Simulation summary

compound  symmetry  theory  result
rhombohedral perovskite CsGeBr3  -  r²SCAN+rVV10  shortest Ge–Br distance 2.55 Å; shortest Cs–Br distance 3.92 Å
TaNaCl6  P21/c  r²SCAN+rVV10  shortest Ta–Cl distance 2.27 Å; shortest Na–Cl distance 2.75 Å
Cu4PdYb  F-43m  r²SCAN  Cu–Cu nearest-neighbor distance 2.46 Å; shortest Pd–Cu distance 2.90 Å; shortest Yb–Cu distance 2.90 Å
FeCaP2O7  P-1  r²SCAN+U  shortest P–O distance 1.50 Å; shortest Fe–O distance 2.10 Å; shortest Ca–O distance 2.31 Å